Calculated properties

Task: estimate the HSE06 on r²SCAN geometries result for a Zn atom (bonded to 4 O; 3.95 Å from the defect) at an O vacancy holding one H (charge +1; as H on metal; the missing O was bonded to 2 In and 1 Ga; nearest metals Ga at 1.9 Å, In at 2.4 Å, In at 2.9 Å, Zn at 3.3 Å and Zn at 4.0 Å) in underdense amorphous InGaZnO4 of density 4.75 g/cm³ (remark: such values missed their lab check; a learned potential made the glass).
Answer: electric quadrupole interaction constant C_Q(⁶⁷Zn) 18.4 MHz